Simulation summary

Task: estimate the r2SCAN+rVV10 result for the reaction C4H12NOSi* + H2 → C4H13NOSi + H* at a full inhibitor layer of bis(dimethylamino)dimethylsilane (bound by SiMe2(NMe2)2 + H* → SiC4H12N* + C2H7N; 1.7 per nm²) on amorphous HfO₂ with 6.7 OH/nm² (surface cell area 1.19 nm²) (remark: one patch of a glass that a learned potential made).
Answer: net Bader charge of the reacting Hf atom at the TS 2.67 e and net Bader charge of the reacting O atom at the TS -1.49 e

Q: What does HSE06 on r2SCAN+rVV10 geometries give for Ti-doped polar orthorhombic Hf₀.₅Zr₀.₅O₂ (Pca2₁) with Ti on 6.25% of cation sites ((001) film, equibiaxial strain +1%, one SQS realization (Hf₁₅Zr₁₅Ti₂O₆₄), lowest unconstrained path found for polarization switching in 32 f.u.) (remark: not checked against measurements; the path passes a structure below both polar states)?
A: The polarization switching barrier is 10.9 meV per formula unit.

Q: What does rev-vdW-DF2 give for an adlayer of OH on Si-terminated Mo5Si3(110) (1.01 nm² cell) (remark: the surface itself rearranges)?
A: The electron work function at a surface coverage of 19.9 nm⁻² is 3.89 eV and the mean net charge per adsorbate from Bader analysis, coverage 19.9 per nm² is -0.72 e.

Task: estimate the ωB97M-V//ωB97X-D3(BJ) result for gaseous AlMe2(GeH3) (name: (germyl)dimethylaluminium).
Answer: proportion of Al 3p character in the extra electron's orbital in the optimised anion structure 55 %, proportion of Al 3s character in the extra electron's orbital in the optimised anion structure 15 %, proportion of H 1s character in the extra electron's orbital in the optimised anion structure 10 %, weight of the relaxed anion's excess-electron orbital outside the span of the occupied free-atom shells 11 % and r_rms (added-electron orbital, anion at its optimized geometry) 2.4 Å

Q: What does ωB97M-V//ωB97X-D3(BJ) give for the gas-phase dissociative ionization e⁻ + Ti(NMe2)(OH)3 → Ti(NMe2)(OH)2 + OH⁺ + 2 e⁻ (remark: not checked against measurements)?
A: The thermodynamic energy threshold E_thr at 0 K is 17.41 eV.

Q: What does HSE06 ΔSCF on r2SCAN geometries give for the Al-H pair (Al_Ga–Hᵢ) in wurtzite gallium(III) nitride (space group P6₃mc) (charge -1, atom: N with 3 Ga at 1.91 to 1.97 Å and 1 Al at 1.92 Å, 1.9 Å from the defect) (remark: such values missed their lab check)?
A: The binding-energy shift of the N 1s photoemission peak from its position in the defect-free material is -0.88 eV.

Q: What does PBEsol (partly with r2SCAN force constants) + T-matrix and Boltzmann transport give for Si incorporated on the Zn sublattice in wurtzite zinc(II) oxide (charge state +2, free-carrier scattering neglected, directionally averaged) (remark: the same calculation in r2SCAN missed its lab check on dopants that give free carriers; the defect's scattering is probably a little low)?
A: The defect concentration nd that lowers κL by 10% at room temperature is 2.4e+19 cm^-3 and the defect concentration nd that lowers κL by 50% at room temperature is 3.5e+20 cm^-3.

Task: estimate the LAK on r2SCAN geometries result for an O atom (bonded to 1 In, 1 Ga and 1 Zn; 2.69 Å from the defect) at interstitial H (charge +1; as a hydroxyl; nearest metals In at 2.5 Å, In at 2.6 Å, In at 2.7 Å, Zn at 2.9 Å and Ga at 3.2 Å) in amorphous InGaZnO4 of low density (4.75 g/cm³) (remark: such values missed their lab check; a learned potential made the glass).
Answer: ¹⁷O C_Q 5.15 MHz

Q: What does r2SCAN-D4//ωB97X-D3(BJ) give for the reactant complex for gas-phase oxidative addition of HCl to IrCl₃ to give IrHCl₄ (triplet state) (remark: not checked against measurements; strong spin-orbit coupling is left out)?
A: The enthalpy minus the summed enthalpies of the isolated reactants, all at 298 K is -55.5 kJ/mol.

Q: What does PBEsol + Boltzmann transport with a constant mean free path give for skutterudite LaRu₄Sb₁₂ (r2SCAN lattice parameters and atomic positions) (remark: not checked against measurements)?
A: The [ρ(B) − ρ(0)]/ρ(0) (orbital, B ⊥ J, mean of three axes, Bλ = 100 T nm) is 2.1 %, the [ρ(B) − ρ(0)]/ρ(0) (orbital, B ⊥ J, mean of three axes, Bλ = 1000 T nm) is 63 %, the orbital Δρ∥/ρ0 averaged over three axes at Bℓ = 100 T·nm is 1.3 % and the orbital Δρ∥/ρ0 averaged over three axes at Bℓ = 1000 T·nm is 27 %.

Q: What does r2SCAN+rVV10 give for the band of the antisymmetric C-H stretch of CH3 bonded to Si (2 modes per cell) at the reacting site after the step SiH3CH3(g) → SiH2CH3* + H* (at two bonded surface atoms (bare Si and bare Si)) on Si(110) slab with H atoms on the remaining surface sites (1.3 nm² surface cell) (remark: the product may have lower forms)?
A: The harmonic vibrational frequency of the band's lowest mode is 3107 1/cm and the upper end of the band's harmonic frequency range is 3111 1/cm.

Task: estimate the PBE0-D3(BJ)//ωB97X-D3(BJ) result for the gas-phase dissociation AlMe3(OH2) → AlMe3 + H2O (remark: not checked against measurements).
Answer: bond dissociation energy (BDE) at 0 K 0.64 eV

Task: estimate the ωB97M-V//ωB97X-D3(BJ) result for the gas-phase ion-pair formation e⁻ + Mo(SiMe3)F5 → Mo(SiMe3)F4⁺ (rearranged) + F⁻ + e⁻ (remark: not checked against measurements; the neutral has a lower form).
Answer: thermodynamic energy threshold E_thr at 0 K 6.98 eV

Task: estimate the PBE0-D3(BJ)/SMD//B3LYP-D4 with 12 explicit outer waters result for HCN(aq) ⇌ H⁺(aq) + CN⁻(aq) (ligand, in any protonation state: cyanide) (remark: the method's mean absolute error on like measurements is 1.6 log units).
Answer: pK_a at 25 °C 5.4

Q: What does PBE0-D3(BJ)/SMD//B3LYP-D4 give for the aqueous cleavage of the Si-C bond of Si(OH)2F-CH3 (a cluster model of a low-k organosilicate) by HF2⁻ (3 further explicit waters, etchant at 1 mol/L, direct path with no adduct) (remark: this method missed its lab check; the change with temperature is unreliable)?
A: The log10 of the per-bond transition state theory rate in s⁻¹ at 80 °C in 1 M etchant is -10.3.

Q: What does r2SCAN + T-matrix and Boltzmann transport give for Ta incorporated on the Al sublattice in wurtzite aluminum nitride (charge state +2, free-carrier scattering neglected, defect concentration 1 × 10²⁰ cm⁻³) (remark: this method missed its lab check on dopants that give free carriers; the defect's scattering is probably a little low)?
A: The phonon thermal conductivity normal to the c-axis at room temperature is 103 W/(m·K) and the lattice contribution to the thermal conductivity in the c direction at room temperature is 106 W/(m·K).

Q: What does PBE0-D3(BJ)//ωB97X-D3(BJ) give for the gas-phase dissociative ionization e⁻ + SiH2(NsBu2) → SiH(NsBu2)⁺ + H + 2 e⁻ (remark: not checked against measurements)?
A: The thermodynamic energy threshold E_thr at 0 K is 9.50 eV.

Q: What does r2SCAN with a full core hole give for an O atom (neighbours In at 2.10 Å (which has 5 O), In at 2.15 Å (6 O), In at 2.26 Å (6 O)) in In₂O₃ in the amorphous phase (sample 2, generated by quenching, no defect introduced, smeared by 1 eV, energy axis anchored to the peak position measured for ZnO) (remark: such values missed their lab check; a learned potential made the glass)?
A: The photon energy at which the O K-edge absorption cross section first reaches 0.25 Mb is 530.77 eV, the centre of gravity of the oxygen K-edge X-ray absorption spectrum over 528–548 eV is 537.82 eV, the O K-edge XANES peak energy (peak 1 of 3) is 532.9 eV, the energy of the 2nd of 3 peaks in the O K-edge XANES is 537.4 eV and the O K-edge XAS peak energy E_peak (3rd of 3) is 543.7 eV.

Task: estimate the transition-state theory on ωB97M-V//r2SCAN+rVV10 result for the reaction O-H* + RuCpEt(CO)2 → O-RuEt(CO)2* + CpH (RuCpEt(CO)2 = dicarbonyl(cyclopentadienyl)(ethyl)ruthenium) on amorphous SiO₂ with 4.1 OH/nm² (lateral cell area 1.45 nm², under 10 Pa of gas) (remark: r2SCAN+rVV10 missed its lab check on sticking probabilities; one patch of a glass that a learned potential made; the adsorbed and transition states count from slightly different forms of the surface; the reference surface relaxed to a lower form; the slab has a lower form; with estimated vibrations).
Answer: log10 of the site-normalised net rate (s⁻¹) at 150 °C, parallel reactions not considered -12.8, log10 of the site-normalised net rate (s⁻¹) at 250 °C, parallel reactions not considered -10.1, log10 of the site-normalised net rate (s⁻¹) at 350 °C, parallel reactions not considered -8.2 and log10 of the site-normalised net rate (s⁻¹) at 450 °C, parallel reactions not considered -6.9

Q: What does HISS give for interstitial fluorine in amorphous indium gallium zinc oxide (In:Ga:Zn = 4:1:1) (fluoride site in the -1 state, F bound to 2 In (2.13, 2.17 Å), EF at the CB edge, ref. ½F₂) (remark: a learned potential made the glass; not checked against measurements; one site in one model; includes a lasting rearrangement of the glass)?
A: The formation energy in charge state -1 is -3.68 eV.

Task: estimate the ωB97M-V//ωB97X-D3(BJ) result for the splitting of a free TaCl₄I molecule into neutral TaCl₄ and I fragments (remark: not checked against measurements; includes a large, rough spin-orbit shift).
Answer: bond dissociation energy (BDE) at 0 K 1.93 eV

Task: estimate the RPBE + Boltzmann transport result for cubic Rh₃V (space group Pm3̄m) (remark: the same calculation in r2SCAN missed its lab check).
Answer: phonon-limited electrical resistivity at 295 K 12.0 μΩ·cm, phonon-limited electrical resistivity at 373 K 15.4 μΩ·cm and phonon-limited electrical resistivity at 673 K 28.4 μΩ·cm

Task: estimate the r2SCAN result for the Na interstitial in triclinic HZO (space group P1̄) (chemically ordered alloy) (remark: a lower state may be missing).
Answer: number of unpaired electrons in the +1 charge state 0.0 and number of unpaired electrons in the 0 charge state 1

Q: What does scalar-relativistic r2SCAN give for an isolated system of one neutral molybdenum atom and one neutral xenon atom (ΔE = E_pair − ΣE_atom, lowest electronic state identified) (remark: not checked against measurements)?
A: The interaction energy at a separation of 0.35 Å is 8658.1 eV, the interaction energy at a separation of 0.4 Å is 5963.3 eV, the interaction energy at a separation of 0.45 Å is 4298.1 eV, the interaction energy at a separation of 0.5 Å is 3200.4 eV, the interaction energy at a separation of 0.6 Å is 1839.9 eV and the interaction energy at a separation of 0.7 Å is 1069.4 eV.